r²SCAN+rVV10 run on HfAl₂O₅ with an amorphous structure, reaction Hf-O + NH3 → Hf-NH2 + H-O of one molecule with one Hf-O bond, representative Hf–O bond of 2.07 Å, attacked Hf 7-coordinated by O, leaving O bonded to 1 Al and 2 Hf at 109° and 114° to the bond, product state (remark: a learned potential made the glass; other bonds change too; the molecule splits at another bond first; the attacked bond doesn't fully break) finished: net atomic charge on the attacked Hf (Bader) = 2.59 e, atoms-in-molecules (AIM) net charge of the leaving oxygen = -1.45 e, atoms-in-molecules (AIM) net charge of the molecule's nitrogen = -1.50 e, Bader charge of the transferred hydrogen = 0.66 e
PBEsol on HSE06 geometries run on tetragonal SrTiO₃ in I4/mcm, no. 140, Re(Ti), charge +2, spin 1/2, about C1 symmetry, nucleus: Sr with 12 O at 2.64 to 2.94 Å, 3.43 Å from the atom with the most spin (remark: some of the distortion may be the host's own) finished: electric quadrupole coupling constant of strontium-87 = 10.1 MHz, Voronoi atomic spin population ρ = 0.002 electrons
r²SCAN molecular dynamics run on bare W(100), one impact of a neutral 25 eV He atom, incident along the normal, on a line that passes 0.55 Å from W at the top and 1.49 Å from W 1.5 Å below the top, slab at 0 K, depths below the host's highest atom, negative above it (remark: one trajectory, not a mean) finished: total kinetic energy of the slab atoms after 0.4 fs = 0.00 eV, total kinetic energy of the slab atoms after 2.2 fs = 0.00 eV, total kinetic energy of the slab atoms after 4.1 fs = 0.00 eV, total kinetic energy of the slab atoms after 6 fs = 0.00 eV, total kinetic energy of the slab atoms after 8.5 fs = 0.25 eV, total kinetic energy of the slab atoms after 11.1 fs = 1.18 eV
r²SCAN with semicore states run on amorphous indium zinc oxide with an atomic In:Zn ratio of 1:2, O atom (bonded to 1 In and 3 Zn at 1.94 to 2.16 Å), pristine, quenched model 3 (remark: such values missed their lab check; a learned potential made the glass) finished: C_Q (e²qQ/h) of ¹⁷O = -1.15 MHz
r²SCAN on HSE06 geometries run on monoclinic HfO₂, Sn(Hf)-Y(Hf) associate, charge +1, spin 1, about C1 symmetry, nucleus: O with 3 Hf at 2.05 to 2.21 Å, 2.59 Å from the atom with the most spin finished: ¹⁷O quadrupole coupling constant = -2.42 MHz, Voronoi atomic spin population ρ = 0.119 electrons
rev-vdW-DF2 run on CHOH on the (0001) face of ruthenium precovered by N,N′-dimethylacetamidinate at 3.1 per nm², 1.59 nm² cell, Me-amd: N,N'-dimethylacetamidinate (remark: this method missed its lab check on clean surfaces; an adsorbed state may be short-lived; the clean surface's cell may differ in width) finished: change in adsorbate binding energy from the clean surface (positive = weakened, negative = strengthened) = 0.30 eV
ωB97M(2) with measured sublimation enthalpies and rev-vdW-DF2's formation energy of the solid run on reaction 5 MoH2Cp2(g) + 3/2 Si2H6(g) → Mo5Si3(s) + 10 CpH(g) + 9/2 H2(g) (remark: the same calculation in ωB97M-V missed its lab check) finished: enthalpy of reaction at 298 K = -2.53 eV
RPBE on r²SCAN geometries run on Ni₂Al₃ in P3̄m1, no. 164, Ga diffusing by the vacancy mechanism, occupying the Al lattice site, associated with a missing Al atom (remark: the same calculation in r2SCAN missed its lab check; an upper bound) finished: activation energy of diffusion at a fixed vacancy concentration = 0.64 eV